Computed values

rhombohedral Ca$_{5}$S$_{8}$Y$_{3}$ (R$\bar{3}$m, No. 166) by DFT (LDA) => density of states within about 0.4 eV of the Fermi level 0.275 states/eV per atom